r2SCAN meta-GGA gives a (11-1) slab of sodium germanate (Na2GeO3) [Cc] a γ_surf of 0.80 J/m^2. r2SCAN meta-GGA gives Na2Y14IrO14I19 [P-1] a magnetic moment per atom of 0.00 μ_B/atom. r2SCAN meta-GGA gives NaLa2Pt3As3 (sodium lanthanum platinum arsenide) [R-3c] a shear modulus μ of 34 GPa and a Young's modulus of elasticity of 91 GPa. r2SCAN meta-GGA predicts that intermetallic HfRuIrIn [P63mc] has a density of 13.48 g/cm^3, an energy above the convex hull of competing phases of 336 meV/atom, an atomisation energy per atom of 5.91 eV per atom and a density of states at the Fermi level of 0.89 per eV per atom.